First-principles data

crystal  symmetry  theory  result
PuMnKCl6  P-31c  r2SCAN+U+rVV10  theoretical band gap 1.15 eV
MnAsS4  C2/m  r2SCAN+rVV10  net moment 0.38 μB/atom
AgSr4Ba3  P4/mmm  r2SCAN  states at the Fermi level 0.53 per eV per atom
InBiK2O4  P2/m  HSE06  theoretical least direct gap 3.36 eV; theoretical band gap with spin-orbit coupling 2.37 eV; theoretical least direct gap with spin-orbit coupling 3.06 eV
GaAg2BaF8  P-1  r2SCAN  mean electron mass 23.00 m_e
Ca6PN2  C2/m  r2SCAN  site moments (P) 0.05 μB
La[B(OH)4](SO4)·H2O  P-1  r2SCAN+rVV10  hole mass (at 24° from [01−1]) 9.1 m_e; hole mass (at 12° from [011]) 26 m_e; hole mass (at 13° from the normal to the bc plane) 45 m_e
NbLaGe  I4/mmm  r2SCAN  energy of formation -0.62 eV/atom